monoclinic Ba2Sn3O8 (C2/m, no. 12); vdW-DF-cx; average electron effective mass 0.37 m_e
trigonal InAlBSb3 (P3m1, no. 156); r²SCAN; theoretical density 5.217 g/cm^3; mean nearest-neighbour distance 2.521 Å; unit-cell edge length a 4.232 Å; unit cell dimension c 10.63 Å; d_avg (Sb site to first-shell neighbours) 2.618 Å
titanium dioxide(H); r²SCAN; formation energy from the elements -3.27 eV atom⁻¹; vs experiment: TiO2 (phase not stated): formation enthalpy -944.7 kJ/mol (from enthalpy of combustion of the metal)
AlB2-type HfB2 (P6/mmm), -3% uniaxial strain along [11-20]; MN12-SX; DOS near EF (about ±0.2 eV) 0.078 states/eV per atom